DFT results

HfO2 (space group Pmn21), +2.25% shear strain between [100] and [010] by MVS → electron effective mass m* 1.09 m₀
CsCaBi (space group P4/nmm), at 3 GPa by r2SCAN meta-GGA (remark: doubtful: two programs disagree under PBEsol) → electron effective mass m* 0.28 m₀
Sn2H2Cl4 (space group P2_1/c, #14), at 1.5 GPa by DFT-LDA (remark: doubtful) → electron effective mass m* 1.25 m₀
Mg4HgS4Te (space group Cm, #8) by r2SCAN meta-GGA → electron effective mass m* 0.25 m₀
C2H6O6 (space group P21/c), at 3 GPa by rVV10 → electron effective mass m* 4.10 m₀
PbCdSe2 (space group P6_3mc, #186), -4.5% uniaxial strain along [11-20] by GGA-PBEsol → electron effective mass m* 0.25 m₀
LiLa2FeO6 (space group R-3), -3% biaxial strain in the (11-20) plane by r2SCAN meta-GGA (remark: not the ground state; doubtful) → electron effective mass m* 1.41 m₀
ScHSSe (space group Cmc2_1, #36), +3% biaxial strain in the (010) plane, other dimensions held by r2SCAN+D3(BJ) → electron effective mass m* 1.22 m₀